Calculated properties

## Mn8Ca7Si17O48 [P1], (110) slab
r²SCAN+U results
E_surf: 0.78 J/m²

## CdCo8MgB8 [P2/c]
r2SCAN meta-GGA results
largest atomic magnetic moment: 0.96 μB
magnetisation μ_0M: 0.00 T
magnitude of the spin polarization at the Fermi level: 0.00 %
E(lowest non-FM order) − E(FM): -32 meV per magnetic atom

## Fe2Mn3 [R-3m]
r2SCAN meta-GGA results
modulus of elasticity in shear: 55 GPa
E: 139 GPa

## Ir2Tl2O7 pyrochlore
r2SCAN meta-GGA results
ΔE_f: -0.92 eV atom⁻¹

## Cd2Rh3Sc2 [I4/mmm], (001) slab
r2SCAN meta-GGA results
H2O adsorption energy ΔE_ads in the molecular state from r2SCAN: -0.25 eV

## InRu2Y3 [Cmcm]
RPBE results
remark: −0.70 eV on another face
energy of nitrogen adsorption with the revised Perdew–Burke–Ernzerhof (RPBE) functional: -1.09 eV

## Sr12Na4K2O15 [P-3m1]
r²SCAN+rVV10 results
V/N: 16.9 Å^3/atom

## Nb21Sc6C26 [Fm-3m]
DFT-LDA results
net magnetization: 0.00 μB/atom

## LuBa2Si2O6F3 [P4/mmm]
r2SCAN meta-GGA results
V/N: 17.5 Å^3/atom

## Cr2Ti3Ge3 [P6_3/mcm]
r2SCAN meta-GGA results
net magnetization: 0.00 μB/atom

## SnPbHf5B8 [P-6m2]
r2SCAN meta-GGA results
V/N: 12.8 Å^3/atom

## MgCsP [P4/nmm]
r²SCAN+rVV10 results
incompressibility: 28 GPa

## VNb2Te4 [C2/m]
r2SCAN meta-GGA results
V/N: 24.4 Å^3/atom

## YNi3Cu2 [P6/mmm], (20-21) surface, no spin
r2SCAN meta-GGA results
work function: 4.01 eV

## MgCuAgSiS4 [I-4], (110) slab, slab: large
the study of adsorption in HSE06+D4 (starting from r²SCAN's structures) results
H2O adsorption energy (HSE06+D4): -1.88 eV

## Nb8Lu8O31 [P1]
a fit to the RPA's screening (on r²SCAN's bands) results
inverse screening length: 1.42 Å⁻¹